Computed values

Within DFT-r2SCAN, KAg2PS4 (No. 121) is found to have a bulk modulus K of 42 GPa.
La2Pt4GaSi3 (No. 115) was studied in DFT-r2SCAN, where its bulk modulus K equals 148 GPa.
Within DFT-r2SCAN, NaY(PO4)F (No. 12) is found to have a bulk modulus K of 114 GPa.
Within DFT-r2SCAN, FeB2 (No. 62) is found to have a bulk modulus K of 327 GPa.
Within DFT-r2SCAN, Ru5RhGa6 (No. 71) is found to have a bulk modulus K of 224 GPa.
Sr2PdCu4Ge3 (No. 115) was studied in DFT-r2SCAN, where its bulk modulus K equals 85 GPa.
Within DFT-r2SCAN, Sr2MnAlS5 (P1) is found to have a bulk modulus K of 48 GPa.
Within DFT-r2SCAN, ordered Sc2Mg0.5Zn0.5 (No. 123) is found to have a bulk modulus K of 59 GPa.
C10H11MnO3 (No. 11) was studied in r2SCAN+rVV10, where its bulk modulus K equals 12 GPa.
Within DFT-r2SCAN, NbCrGaC (No. 164) is found to have a bulk modulus K of 157 GPa.
Within DFT-r2SCAN, SrGeTeO6 (No. 149) is found to have a bulk modulus K of 112 GPa.
Within r2SCAN+rVV10, C8H10Ag2N6O4S (No. 15) is found to have a bulk modulus K of 28 GPa.
ZnCr(BO3)2 (R-3) was studied in r2SCAN+U, where its bulk modulus K equals 181 GPa.
Sc2ZrAl3 (No. 74) was studied in DFT-r2SCAN, where its bulk modulus K equals 90 GPa.
Within DFT-r2SCAN, Tm2Ni2Sn (No. 127) is found to have a bulk modulus K of 100 GPa.
Within DFT-r2SCAN, schaurteite (Ca3Ge(SO4)2(OH)6·3H2O) is found to have a bulk modulus K of 57 GPa.
Ca2Co3O8 (No. 186) was studied in r2SCAN+U, where its bulk modulus K equals 138 GPa.
Within DFT-r2SCAN, NdBi2O4Cl (P4/mmm) is found to have a bulk modulus K of 73 GPa.
KPbO2 (No. 2) was studied in DFT-r2SCAN, where its bulk modulus K equals 37 GPa.
Within DFT-r2SCAN, In3O4 (No. 227) is found to have a bulk modulus K of 142 GPa.
Within DFT-r2SCAN, Ca2Ir2B (No. 71) is found to have a bulk modulus K of 86 GPa.
Within DFT-r2SCAN, Ca2Ti2O5Se2 (No. 12) is found to have a bulk modulus K of 91 GPa.
MgAg2In (No. 123) was studied in DFT-r2SCAN, where its bulk modulus K equals 71 GPa.
Within DFT-r2SCAN, Ca2Pt3Ga4Sn (No. 115) is found to have a bulk modulus K of 99 GPa.